rev-vdW-DF2 gives cyclo-C(CH₂CH₃)(O)CHCCHCH adsorbed on Ir(100) a net atoms-in-molecules (AIM) charge of the adsorbate of -0.75 e, an adsorbate-induced work function change, one adsorbate per 1.19 nm² of -0.92 eV and a top harmonic vibrational frequency of the adsorbed species of 3064 cm-1.